Task: estimate the transition-state theory on rev-vdW-DF2//r2SCAN+rVV10 (no better than guessing on published processes) result for the initial uptake of bis(ethylcyclopentadienyl)ruthenium after the inhibitor acetic acid (100 Pa; a layer with a one-molecule gap in each cell wherever it stays, which leaves SiOCH with none) on TiN(111), with a full layer of O in the places of the next N, and H on one O in three versus methylated amorphous SiO2 (a model of SiOCH), with 2.8 Si-CH3 and 1.4 OH per nm² (gas-phase precursor at a pressure of 10 Pa) (remark: this method missed its lab check on sticking probabilities; first steps on ideal surfaces, not a film's selectivity; one patch of a glass that a learned potential made; the limits are for a further step that takes 1 s or no time; the slab may have a lower form; this approach missed its lab check on selectivity; uptake on SiOCH may be too high; uptake on oxidised TiN is rough).
Answer: lower limit of log10 of the uptake rate on oxidised TiN over that on SiOCH at 150 °C 1.0 and upper limit of log10 of the uptake rate on oxidized TiN over that on SiOCH at 150 °C 4